Task: estimate the HSE06 hybrid DFT result for cubic Laves phase LuAl2.
Answer: volume 19.5 Å³/atom